compound	symmetry	method	result
Sc5Pt4Al	P4/mmm	r2SCAN meta-GGA	average volume of scandium atoms by Bader partitioning 10.5 Å³; average volume of platinum atoms by Bader partitioning 26.0 Å³; average volume of aluminum atoms by Bader partitioning 24.1 Å³
Al2Ag6Y	P4/mmm, #123	r2SCAN meta-GGA	average volume of yttrium atoms by Bader partitioning 17.4 Å³; average volume of silver atoms by Bader partitioning 20.1 Å³; average volume of aluminum atoms by Bader partitioning 14.0 Å³
U3ZnK4N8	R-3m, #166	r2SCAN meta-GGA	average volume of potassium atoms by Bader partitioning 19.0 Å³; average volume of zinc atoms by Bader partitioning 12.5 Å³; average volume of uranium atoms by Bader partitioning 15.7 Å³; average volume of nitrogen atoms by Bader partitioning 15.6 Å³
Tl2AsCl5	I4mm	r2SCAN+rVV10	average volume of thallium atoms by Bader partitioning 30.4 Å³; average volume of arsenic atoms by Bader partitioning 17.2 Å³; average volume of chlorine atoms by Bader partitioning 28.5 Å³
IrGa3	P42/mnm	r2SCAN meta-GGA	average volume of iridium atoms by Bader partitioning 21.3 Å³; average volume of gallium atoms by Bader partitioning 16.3 Å³
InZnPd6	P4/mmm, #123	r2SCAN meta-GGA	average volume of palladium atoms by Bader partitioning 16.1 Å³; average volume of zinc atoms by Bader partitioning 11.5 Å³; average volume of indium atoms by Bader partitioning 14.2 Å³
Pr5B2C5	P4/ncc, #130	r2SCAN meta-GGA	average volume of praseodymium atoms by Bader partitioning 20.1 Å³; average volume of boron atoms by Bader partitioning 5.1 Å³; average volume of carbon atoms by Bader partitioning 19.6 Å³
BaRuV2O8	C2/m	r2SCAN meta-GGA	average volume of barium atoms by Bader partitioning 25.5 Å³; average volume of ruthenium atoms by Bader partitioning 10.3 Å³; average volume of vanadium atoms by Bader partitioning 7.8 Å³; average volume of oxygen atoms by Bader partitioning 16.1 Å³